Calculated properties

r2SCAN run on IrSn2 [Fm-3m] finished: electronic DOS in a window of about ±0.2 eV centered on the Fermi energy = 0.402 states/eV per atom, ⟨v_F⟩ = 8.115 10⁵ m/s
PBEsol run on HfZr3CN3 (110) [P4mm], 11.4 Å film (remark: doubtful) finished: electronic DOS in a window of about ±0.2 eV centered on the Fermi energy = 0.348 states/eV per atom
HSE06 run on Pt4NiCu5, (100) film, about 13 Å thick (on the ordered crystal's own axes), with Ru for the outermost Cu finished: electronic DOS in a window of about ±0.2 eV centered on the Fermi energy = 0.323 states/eV per atom, spin polarisation near the Fermi level = -23.52 %, largest single-site spin moment (m_max) = 2.564 μB
HISS run on La6GeSe5 (010) [C2/m], 19.3 Å film finished: electronic DOS in a window of about ±0.2 eV centered on the Fermi energy = 0.405 states/eV per atom
r2SCAN run on Fe2PtPdNi2 (110) [P4/mmm], 5.6 Å film finished: electronic DOS in a window of about ±0.2 eV centered on the Fermi energy = 0.835 states/eV per atom, largest single-site spin moment (m_max) = 3.345 μB
OFR2 run on MoNiB2 [P2_1/m] finished: electronic DOS in a window of about ±0.2 eV centered on the Fermi energy = 0.260 states/eV per atom
r2SCAN run on NbSiSe [P4/nmm] finished: electronic DOS in a window of about ±0.2 eV centered on the Fermi energy = 0.386 states/eV per atom
r2SCAN+SOC run on MoNiSi [Pnma], (100) surface, 8.9 Å film finished: electronic DOS in a window of about ±0.2 eV centered on the Fermi energy = 0.550 states/eV per atom
r2SCAN run on TaNbVW, (110) film, about 11 Å thick, with Mo for the outermost Nb finished: electronic DOS in a window of about ±0.2 eV centered on the Fermi energy = 1.089 states/eV per atom
PBEsol run on TiTa2W4 (001) [C2/m], 14.2 Å film finished: electronic DOS in a window of about ±0.2 eV centered on the Fermi energy = 0.759 states/eV per atom
PBEsol run on Sr3Co2O4Cl2, (101) film, about 8 Å thick, with Fe for the outermost Co finished: electronic DOS in a window of about ±0.2 eV centered on the Fermi energy = 0.277 states/eV per atom, spin polarisation near the Fermi level = -77.38 %, largest single-site spin moment (m_max) = 3.059 μB
PBEsol run on Pd4Ni, (001) film, about 9 Å thick ({100} on the underlying cubic axes), with Pt for the outermost Pd finished: electronic DOS in a window of about ±0.2 eV centered on the Fermi energy = 1.745 states/eV per atom, spin polarisation near the Fermi level = -27.44 %, largest single-site spin moment (m_max) = 0.888 μB
HSE06 run on Sr4In2Ga (10-11) [R-3m], 9.5 Å film finished: electronic DOS in a window of about ±0.2 eV centered on the Fermi energy = 1.107 states/eV per atom
MS-B86bl run on Zr4AuAg [P4/mmm], (101) surface, 12.5 Å film finished: electronic DOS in a window of about ±0.2 eV centered on the Fermi energy = 0.785 states/eV per atom
HSE06 run on Pt2NiCu3, (001) film, about 11 Å thick (on the ordered crystal's own axes) finished: electronic DOS in a window of about ±0.2 eV centered on the Fermi energy = 0.490 states/eV per atom
SG4 run on La4AsTe3 [R-3m], (10-10) surface, 6.4 Å film finished: electronic DOS in a window of about ±0.2 eV centered on the Fermi energy = 0.843 states/eV per atom
PBEsol run on Ag6Al, (101) film, about 9 Å thick ({771} on the underlying cubic axes), with Zn for the outermost Ag finished: electronic DOS in a window of about ±0.2 eV centered on the Fermi energy = 0.322 states/eV per atom
r2SCAN run on CaLaRh4In2 (11-20) [P-6m2], 6.8 Å film finished: electronic DOS in a window of about ±0.2 eV centered on the Fermi energy = 0.912 states/eV per atom
HISS run on Hf2Ti3Ge4 (010) [P2_1/c], 6.8 Å film finished: electronic DOS in a window of about ±0.2 eV centered on the Fermi energy = 0.511 states/eV per atom
PBEsol run on Nb8Mo, (110) film, about 14 Å thick, with Ti for the outermost Nb finished: electronic DOS in a window of about ±0.2 eV centered on the Fermi energy = 1.457 states/eV per atom, spin polarisation near the Fermi level = 8.70 %, largest single-site spin moment (m_max) = 0.669 μB
r2SCAN run on CoSn4 [Ccce] finished: electronic DOS in a window of about ±0.2 eV centered on the Fermi energy = 0.404 states/eV per atom
PBEsol run on Ti2FeIr [P4/mmm], (110) surface, 6.3 Å film finished: electronic DOS in a window of about ±0.2 eV centered on the Fermi energy = 0.838 states/eV per atom, largest single-site spin moment (m_max) = 0.000 μB
HSEsol run on PdAuCuSn2, (11-20) film, about 9 Å thick (on the ordered crystal's own axes), with In for the outermost Sn finished: electronic DOS in a window of about ±0.2 eV centered on the Fermi energy = 0.329 states/eV per atom
PBEsol run on LaInAl (11-20) [P-6m2], 4.8 Å film finished: electronic DOS in a window of about ±0.2 eV centered on the Fermi energy = 1.264 states/eV per atom